{"compound": "hexagonal K-Au compound K2Au", "space_group": "P6/mmm", "system": "constrained to the K2Cu lattice", "method": "AM05", "density of electronic states g(E) within roughly 0.2 eV on either side of the Fermi level [states/eV per atom]": 0.328, "average vF [10⁵ m/s]": 7.161, "C11 [GPa]": 19.14, "C12 [GPa]": 19.76, "C13 [GPa]": 3.06, "C33 [GPa]": 25.69}
{"compound": "trigonal TiPt2Si6 (titanium platinum silicide)", "space_group": "P-3m1", "method": "DFT (r2SCAN)", "density of electronic states g(E) within roughly 0.2 eV on either side of the Fermi level [states/eV per atom]": 0.384}
{"compound": "TiCr2", "space_group": "Fd-3m", "system": "at 8 GPa", "method": "optB88-vdW", "density of electronic states g(E) within roughly 0.2 eV on either side of the Fermi level [states/eV per atom]": 0.563}
{"compound": "rhombohedral Sn3Si4C3", "space_group": "R3m", "method": "WC", "remark": "doubtful", "density of electronic states g(E) within roughly 0.2 eV on either side of the Fermi level [states/eV per atom]": 0.179}
{"compound": "cubic V-W-Fe compound V2WFe", "space_group": "Fm-3m", "method": "r2SCAN+SOC", "density of electronic states g(E) within roughly 0.2 eV on either side of the Fermi level [states/eV per atom]": 0.397}
{"compound": "orthorhombic Zr-Cr-Rh compound Zr2CrRh", "space_group": "Cmmm", "method": "DFT (PBEsol)", "density of electronic states g(E) within roughly 0.2 eV on either side of the Fermi level [states/eV per atom]": 0.914, "spin polarisation near the Fermi level [%]": -47.85, "max. atomic spin moment ms [μB]": 0.877}
{"compound": "tetragonal Mg-Cd-Al compound Mg6CdAl", "space_group": "P4/mmm", "method": "HSEsol", "density of electronic states g(E) within roughly 0.2 eV on either side of the Fermi level [states/eV per atom]": 0.351}
{"compound": "tetragonal Cs2MoBr5I", "space_group": "I4mm", "system": "-2.25% (001) biaxial strain", "method": "DFT (r2SCAN)", "density of electronic states g(E) within roughly 0.2 eV on either side of the Fermi level [states/eV per atom]": 0.601, "spin polarisation near the Fermi level [%]": 100, "max. atomic spin moment ms [μB]": 1.786}
{"compound": "cubic Ti-Co-Pt compound TiCo4Pt", "space_group": "F-43m", "system": "-1.5% biaxial strain in (111), no Poisson relaxation", "method": "DFT (LDA)", "density of electronic states g(E) within roughly 0.2 eV on either side of the Fermi level [states/eV per atom]": 1.657, "spin polarisation near the Fermi level [%]": -57.08, "max. atomic spin moment ms [μB]": 1.152, "MCA energy (positive for easy-axis anisotropy) [meV atom⁻¹]": 0.040, "magnetocrystalline anisotropy energy density (positive for an easy axis) [MJ/m³]": 0.569, "mL (most magnetic element) [μB]": 0.030}
{"compound": "tetragonal Hf-V-In compound Hf2VIn", "space_group": "P4/mmm", "system": "+0.5% (001) biaxial strain", "method": "optB88-vdW", "density of electronic states g(E) within roughly 0.2 eV on either side of the Fermi level [states/eV per atom]": 1.092, "average vF [10⁵ m/s]": 2.771}
{"compound": "tetragonal Co-V-Al compound CoVAl", "space_group": "I4mm", "method": "PBEsol+SOC", "density of electronic states g(E) within roughly 0.2 eV on either side of the Fermi level [states/eV per atom]": 0.960}
{"compound": "Y3PbC", "space_group": "Pm-3m", "method": "TM", "density of electronic states g(E) within roughly 0.2 eV on either side of the Fermi level [states/eV per atom]": 0.467}